First-principles data

| crystal | space group | case | functional | remark | result |
|---|---|---|---|---|---|
| Si2GeSn | No. 10 | indium on the silicon site (next to 1 Ge and 3 Si), site fraction 1/16 | hybrid DFT (HSE06) | doubtful: the cell isn't fully relaxed | theoretical electronic gap between occupied and empty levels 0.000 eV |
| Cs2ThBr5I | I4mm | Sr substituting for Cs, 1 in 8 | DFT (r2SCAN) | doubtful: the result may have an error that comes from the set-up or the analysis | average bond length at the dopant site (12 nearest neighbors) 3.815 Å |